Simulation summary

At the r2SCAN+rVV10 level, a surface Si atom (bonded to 3 Si, and to Si of the adsorbate; level with the adsorbate-free surface's top heavy atom) beside the adsorbed product of the step Si-H* + Si(nPr)(OMe)3 → Si-Si(nPr)(OMe)2* + MeOH on H-terminated Si(100)-(2×1) (one H per dimer atom) (surface coverage 0.85 nm⁻²) (remark: the product may have lower forms) shows a smallest bonded Si–Si distance of 2.36 Å, a max. Si-Si bond distance of 2.41 Å and a length of the Si–Si bond to the adsorbate of 2.36 Å.